Crystal & Space group & Method & Result \\
\hline
YbSe₄Cl₆ & P1̄, triclinic & r2SCAN+rVV10 & orbital-resolved DOS at E_F for Yb 5d (eV⁻¹ per Yb atom) 0.015; orbital-resolved DOS at E_F for Yb 4f (eV⁻¹ per Yb atom) 3.51; orbital-resolved DOS at E_F for Se 4p (eV⁻¹ per Se atom) 0.21; orbital-resolved DOS at E_F for Cl 3p (eV⁻¹ per Cl atom) 0.11 \\
ordered CoAs₀.₅P₀.₅ & P2₁/m, monoclinic & DFT-r2SCAN & orbital-resolved DOS at E_F for Co 3d (eV⁻¹ per Co atom) 0.40; orbital-resolved DOS at E_F for As 4s (eV⁻¹ per As atom) 0.036; orbital-resolved DOS at E_F for As 4p (eV⁻¹ per As atom) 0.18; orbital-resolved DOS at E_F for P 3p (eV⁻¹ per P atom) 0.15 \\
Ir₇Sn₄B₃ & P6₃/m, hexagonal & DFT-r2SCAN & orbital-resolved DOS at E_F for Ir 5d (eV⁻¹ per Ir atom) 0.55; orbital-resolved DOS at E_F for Sn 5s (eV⁻¹ per Sn atom) 0.051; orbital-resolved DOS at E_F for Sn 5p (eV⁻¹ per Sn atom) 0.17; orbital-resolved DOS at E_F for B 2p (eV⁻¹ per B atom) 0.099 \\
BaMg₆Au₃ & P2₁/m, monoclinic & DFT-r2SCAN & orbital-resolved DOS at E_F for Ba 5d (eV⁻¹ per Ba atom) 0.92; orbital-resolved DOS at E_F for Au 5d (eV⁻¹ per Au atom) 0.044 \\
Mn2PdAu9 & P4/mmm & DFT-r2SCAN & orbital-resolved DOS at E_F for Mn 3d (eV⁻¹ per Mn atom) 0.23; orbital-resolved DOS at E_F for Pd 4d (eV⁻¹ per Pd atom) 0.18; orbital-resolved DOS at E_F for Au 5d (eV⁻¹ per Au atom) 0.11 \\
VFeIrAl & F4̄3m, cubic & DFT-r2SCAN & orbital-resolved DOS at E_F for V 3d (eV⁻¹ per V atom) 0.61; orbital-resolved DOS at E_F for Fe 3d (eV⁻¹ per Fe atom) 0.46; orbital-resolved DOS at E_F for Ir 5d (eV⁻¹ per Ir atom) 0.25; orbital-resolved DOS at E_F for Al 3p (eV⁻¹ per Al atom) 0.13 \\
Zr₅Sn₃B & P6₃/mcm, hexagonal & DFT-r2SCAN & orbital-resolved DOS at E_F for Zr 4d (eV⁻¹ per Zr atom) 0.81; orbital-resolved DOS at E_F for Sn 5s (eV⁻¹ per Sn atom) 0.004; orbital-resolved DOS at E_F for Sn 5p (eV⁻¹ per Sn atom) 0.11; orbital-resolved DOS at E_F for B 2p (eV⁻¹ per B atom) 0.20 \\
Pd12AuB4 & Im-3 & DFT-r2SCAN & orbital-resolved DOS at E_F for Pd 4d (eV⁻¹ per Pd atom) 0.28; orbital-resolved DOS at E_F for Au 5d (eV⁻¹ per Au atom) 0.20; orbital-resolved DOS at E_F for B 2p (eV⁻¹ per B atom) 0.27 \\
Ti₂Ir₂Cu₂GaAl & P4̄m2, tetragonal & DFT-r2SCAN & orbital-resolved DOS at E_F for Ti 3d (eV⁻¹ per Ti atom) 1.51; orbital-resolved DOS at E_F for Ir 5d (eV⁻¹ per Ir atom) 0.59; orbital-resolved DOS at E_F for Cu 3d (eV⁻¹ per Cu atom) 0.37; orbital-resolved DOS at E_F for Ga 4s (eV⁻¹ per Ga atom) 0.041; orbital-resolved DOS at E_F for Ga 4p (eV⁻¹ per Ga atom) 0.55; orbital-resolved DOS at E_F for Al 3p (eV⁻¹ per Al atom) 0.56 \\
Ba2CrTiSe6 & P-3m1 & r2SCAN+rVV10 & orbital-resolved DOS at E_F for Ba 5d (eV⁻¹ per Ba atom) 0.12; orbital-resolved DOS at E_F for Cr 3d (eV⁻¹ per Cr atom) 0.36; orbital-resolved DOS at E_F for Ti 3d (eV⁻¹ per Ti atom) 0.11; orbital-resolved DOS at E_F for Se 4p (eV⁻¹ per Se atom) 1.05 \\
ScHf₂Zr₄ & R3̄m, rhombohedral & DFT-r2SCAN & orbital-resolved DOS at E_F for Sc 3d (eV⁻¹ per Sc atom) 1.14; orbital-resolved DOS at E_F for Hf 5d (eV⁻¹ per Hf atom) 0.51; orbital-resolved DOS at E_F for Zr 4d (eV⁻¹ per Zr atom) 0.85 \\
MoGaGe & P3212 & DFT-r2SCAN & orbital-resolved DOS at E_F for Mo 4d (eV⁻¹ per Mo atom) 1.49; orbital-resolved DOS at E_F for Ga 4s (eV⁻¹ per Ga atom) 0.029; orbital-resolved DOS at E_F for Ga 4p (eV⁻¹ per Ga atom) 0.15; orbital-resolved DOS at E_F for Ge 4s (eV⁻¹ per Ge atom) 0.029; orbital-resolved DOS at E_F for Ge 4p (eV⁻¹ per Ge atom) 0.12 \\
Mg₂CoAuN & P4/mmm, tetragonal & DFT-r2SCAN & orbital-resolved DOS at E_F for Co 3d (eV⁻¹ per Co atom) 0.54; orbital-resolved DOS at E_F for Au 5d (eV⁻¹ per Au atom) 0.032; orbital-resolved DOS at E_F for N 2p (eV⁻¹ per N atom) 0.16 \\
Mg₃Ga₂Al₂ & Immm, orthorhombic & DFT-r2SCAN & orbital-resolved DOS at E_F for Ga 4s (eV⁻¹ per Ga atom) 0.10; orbital-resolved DOS at E_F for Ga 4p (eV⁻¹ per Ga atom) 0.37; orbital-resolved DOS at E_F for Al 3p (eV⁻¹ per Al atom) 0.34 \\
Y₁₀PdCd₃ & P6₃/mmc, hexagonal & DFT-r2SCAN & orbital-resolved DOS at E_F for Y 4d (eV⁻¹ per Y atom) 0.56; orbital-resolved DOS at E_F for Pd 4d (eV⁻¹ per Pd atom) 0.035; orbital-resolved DOS at E_F for Cd 4d (eV⁻¹ per Cd atom) 0.013 \\
Hf3Zr2Ge4 & P21/c & DFT-r2SCAN & orbital-resolved DOS at E_F for Hf 5d (eV⁻¹ per Hf atom) 0.83; orbital-resolved DOS at E_F for Zr 4d (eV⁻¹ per Zr atom) 0.83; orbital-resolved DOS at E_F for Ge 4s (eV⁻¹ per Ge atom) 0.009; orbital-resolved DOS at E_F for Ge 4p (eV⁻¹ per Ge atom) 0.11 \\
Li₂Sn & Cmcm, orthorhombic & DFT-r2SCAN & orbital-resolved DOS at E_F for Sn 5s (eV⁻¹ per Sn atom) 0.038; orbital-resolved DOS at E_F for Sn 5p (eV⁻¹ per Sn atom) 0.36 \\
CaPt₃Si₂ & C2/m, monoclinic & DFT-r2SCAN & orbital-resolved DOS at E_F for Ca 3d (eV⁻¹ per Ca atom) 0.22; orbital-resolved DOS at E_F for Pt 5d (eV⁻¹ per Pt atom) 0.20; orbital-resolved DOS at E_F for Si 3p (eV⁻¹ per Si atom) 0.26 \\
RbYbS₂ & R3̄m, rhombohedral & r2SCAN+rVV10 & orbital-resolved DOS at E_F for Yb 5d (eV⁻¹ per Yb atom) 0.007; orbital-resolved DOS at E_F for Yb 4f (eV⁻¹ per Yb atom) 1.32; orbital-resolved DOS at E_F for S 3p (eV⁻¹ per S atom) 0.23 \\
Ba₂GaSbAs & P2₁/m, monoclinic & r2SCAN+rVV10 & orbital-resolved DOS at E_F for Ba 5d (eV⁻¹ per Ba atom) 0.44; orbital-resolved DOS at E_F for Ga 4s (eV⁻¹ per Ga atom) 0.12; orbital-resolved DOS at E_F for Ga 4p (eV⁻¹ per Ga atom) 0.46; orbital-resolved DOS at E_F for Sb 5s (eV⁻¹ per Sb atom) 0.044; orbital-resolved DOS at E_F for Sb 5p (eV⁻¹ per Sb atom) 0.31; orbital-resolved DOS at E_F for As 4s (eV⁻¹ per As atom) 0.005 \\
MgFe₄Al₈ & I4/mmm, tetragonal & DFT-r2SCAN & orbital-resolved DOS at E_F for Fe 3d (eV⁻¹ per Fe atom) 0.78; orbital-resolved DOS at E_F for Al 3p (eV⁻¹ per Al atom) 0.21 \\
BaPt₃Au₂ & P6/mmm, hexagonal & DFT-r2SCAN & orbital-resolved DOS at E_F for Ba 5d (eV⁻¹ per Ba atom) 0.082; orbital-resolved DOS at E_F for Pt 5d (eV⁻¹ per Pt atom) 0.85; orbital-resolved DOS at E_F for Au 5d (eV⁻¹ per Au atom) 0.29 \\
Sc₆BiSb₅ & C2/m, monoclinic & r2SCAN+rVV10 & orbital-resolved DOS at E_F for Sc 3d (eV⁻¹ per Sc atom) 0.20; orbital-resolved DOS at E_F for Bi 6s (eV⁻¹ per Bi atom) 0.00; orbital-resolved DOS at E_F for Bi 6p (eV⁻¹ per Bi atom) 0.094; orbital-resolved DOS at E_F for Sb 5s (eV⁻¹ per Sb atom) 0.001; orbital-resolved DOS at E_F for Sb 5p (eV⁻¹ per Sb atom) 0.077 \\
In7Sn3Bi2 & P2/m & DFT-r2SCAN & orbital-resolved DOS at E_F for In 5s (eV⁻¹ per In atom) 0.11; orbital-resolved DOS at E_F for In 5p (eV⁻¹ per In atom) 0.30; orbital-resolved DOS at E_F for Sn 5s (eV⁻¹ per Sn atom) 0.076; orbital-resolved DOS at E_F for Sn 5p (eV⁻¹ per Sn atom) 0.36; orbital-resolved DOS at E_F for Bi 6s (eV⁻¹ per Bi atom) 0.030; orbital-resolved DOS at E_F for Bi 6p (eV⁻¹ per Bi atom) 0.53 \\
Y₄GeSeS₂ & P2/m, monoclinic & DFT-r2SCAN & orbital-resolved DOS at E_F for Y 4d (eV⁻¹ per Y atom) 0.51; orbital-resolved DOS at E_F for Ge 4s (eV⁻¹ per Ge atom) 0.003; orbital-resolved DOS at E_F for Ge 4p (eV⁻¹ per Ge atom) 0.13; orbital-resolved DOS at E_F for Se 4p (eV⁻¹ per Se atom) 0.072; orbital-resolved DOS at E_F for S 3p (eV⁻¹ per S atom) 0.058 \\
Sc3Ir2Zn3 & P-62m & DFT-r2SCAN & orbital-resolved DOS at E_F for Sc 3d (eV⁻¹ per Sc atom) 0.98; orbital-resolved DOS at E_F for Ir 5d (eV⁻¹ per Ir atom) 0.48; orbital-resolved DOS at E_F for Zn 3d (eV⁻¹ per Zn atom) 0.012 \\
Y₃IrC₄ & Immm, orthorhombic & DFT-r2SCAN & orbital-resolved DOS at E_F for Y 4d (eV⁻¹ per Y atom) 0.41; orbital-resolved DOS at E_F for Ir 5d (eV⁻¹ per Ir atom) 0.39; orbital-resolved DOS at E_F for C 2p (eV⁻¹ per C atom) 0.21 \\
BaSr3Zn & C2/m & DFT-r2SCAN & orbital-resolved DOS at E_F for Ba 5d (eV⁻¹ per Ba atom) 0.76; orbital-resolved DOS at E_F for Sr 4d (eV⁻¹ per Sr atom) 0.63; orbital-resolved DOS at E_F for Zn 3d (eV⁻¹ per Zn atom) 0.003 \\
Sc₆CoRh₅ & Cmmm, orthorhombic & DFT-r2SCAN & orbital-resolved DOS at E_F for Sc 3d (eV⁻¹ per Sc atom) 0.21; orbital-resolved DOS at E_F for Co 3d (eV⁻¹ per Co atom) 0.14; orbital-resolved DOS at E_F for Rh 4d (eV⁻¹ per Rh atom) 0.16 \\
Bi2ScIrO8 & Cmmm & DFT-r2SCAN & orbital-resolved DOS at E_F for Bi 6s (eV⁻¹ per Bi atom) 0.25; orbital-resolved DOS at E_F for Bi 6p (eV⁻¹ per Bi atom) 0.024; orbital-resolved DOS at E_F for Sc 3d (eV⁻¹ per Sc atom) 0.065; orbital-resolved DOS at E_F for Ir 5d (eV⁻¹ per Ir atom) 0.63; orbital-resolved DOS at E_F for O 2p (eV⁻¹ per O atom) 0.21 \\
La3Cu2Au3 & Cmcm & DFT-r2SCAN & orbital-resolved DOS at E_F for La 5d (eV⁻¹ per La atom) 1.14; orbital-resolved DOS at E_F for La 4f (eV⁻¹ per La atom) 0.13; orbital-resolved DOS at E_F for Cu 3d (eV⁻¹ per Cu atom) 0.074; orbital-resolved DOS at E_F for Au 5d (eV⁻¹ per Au atom) 0.062 \\
Ta₄N₅ & I4/m, tetragonal & DFT-r2SCAN & orbital-resolved DOS at E_F for Ta 5d (eV⁻¹ per Ta atom) 0.27; orbital-resolved DOS at E_F for N 2p (eV⁻¹ per N atom) 0.066 \\